Computed values

BiAl₃O₆ (space group R3) / PBE / C13: 81.78 GPa / C33: 291.8 GPa / C44: 73.09 GPa / ν (Hill average): 0.285 / polycrystalline longitudinal sound velocity: 6.799 km/s / v_t (polycrystal): 3.731 km/s
LiSb (space group P4/mmm) / PBEsol / C13: 19.88 GPa / C33: 64.64 GPa / C44: 5.67 GPa / ν (Hill average): 0.353 / polycrystalline longitudinal sound velocity: 3.549 km/s / v_t (polycrystal): 1.692 km/s